First-principles data

## SrBe2N2(100) slab in #140, d_slab = 11.2 Å
r2SCAN results
surface energy: 2.25 J/m²

## HfTa2MoC4(010) slab in #12, d_slab = 4.7 Å
rMS-RPBEl results
remark: doubtful: it includes the strain energy of another functional's geometry
surface energy: 3.20 J/m²

## LiRuO3(001) slab in #62, d_slab = 10.0 Å
HSEsol results
remark: doubtful: it includes the strain energy of another functional's geometry
surface energy: 0.55 J/m²

## HfSb2(101) slab in #140, d_slab = 6.8 Å
optPBE-vdW results
remark: doubtful: it includes the strain energy of another functional's geometry
surface energy: 0.84 J/m²

## GaAlAsSb in Pmm2, (100) surface, 10.5 Å film
r2SCAN results
surface energy: 0.69 J/m²

## NiTa2O6 in P42/mnm, (100) surface, 4.7 Å film
r2SCAN results
surface energy: 1.29 J/m²

## Hf2GaN(11-20) slab in #160, d_slab = 6.3 Å
r2SCAN+D3(BJ)-ATM results
remark: doubtful: it includes the strain energy of another functional's geometry
surface energy: 2.14 J/m²

## NbRhAl2(110) slab in #123, d_slab = 10.4 Å
HSE06 results
remark: doubtful: it includes the strain energy of another functional's geometry
surface energy: 2.07 J/m²

## TiVO4(010) slab in #44, d_slab = 3.8 Å
PBEsol results
surface energy: 0.52 J/m²

## CsCdTlCl6 in P312, (11-20) surface, 6.8 Å film
PBEsol results
surface energy: 0.11 J/m²

## La4AgZn2Al in R-3m, (10-10) surface, 4.6 Å film
r2SCAN+SOC results
remark: doubtful: it includes the strain energy of another functional's geometry
surface energy: 0.93 J/m²

## ordered Sn0.25Ge0.75Se0.75Te0.25(11-20) slab in #160, d_slab = 4.0 Å
HSE06 results
surface energy: 0.15 J/m²

## ordered Mg0.25Cd0.75S0.5Te0.5(010) slab in #8, d_slab = 4.3 Å
HSE06 results
surface energy: 0.25 J/m²

## Pd4P(001) slab in #88, d_slab = 8.3 Å
PET-OMAD-S (machine-learned potential) results
surface energy: 1.70 J/m²

## In3Se2(100) slab in #43, d_slab = 9.1 Å
HSEsol results
remark: doubtful: it includes the strain energy of another functional's geometry
surface energy: 0.32 J/m²

## MgZn6Ga2(010) slab in #71, d_slab = 11.1 Å
r2SCAN+D3(BJ) results
surface energy: 1.21 J/m²

## Pb4CdS5(110) slab in #79, d_slab = 6.5 Å
PET-OMat-S (machine-learned potential) results
surface energy: 0.16 J/m²

## PdNi4 in I4/mmm, (100) surface, 8.9 Å film
MEAM (force field) results
surface energy: 1.94 J/m²

## Sc2RuNi(110) slab in #225, d_slab = 4.4 Å
PET-OMat-S (machine-learned potential) results
surface energy: 1.47 J/m²

## TaMo3C2N2(11-20) slab in #187, d_slab = 5.8 Å
optB88-vdW results
remark: doubtful: it includes the strain energy of another functional's geometry
surface energy: 3.11 J/m²

## ordered Mg0.5Zn0.5Zr2(110) slab in #123, d_slab = 4.4 Å
PBEsol results
surface energy: 1.55 J/m²

## Sc3Ru2Pt in P4/mmm, (101) surface, 12.2 Å film
r2SCAN results
surface energy: 2.18 J/m²

## CsInBr3 in R-3, (10-10) surface, 7.0 Å film
r2SCAN results
surface energy: 0.15 J/m²

## GeSiC(100) slab in #119, d_slab = 5.0 Å
PET-OMat-S (machine-learned potential) results
surface energy: 1.40 J/m²